Computed values

Within r²SCAN, Ni6IrPd in #225 is found to have a density of 11.51 g/cm³, an energy above competing phases of 33 meV/atom, a cohesive energy of 4.87 eV/atom and a states at Fermi level of 1.14 per eV per atom.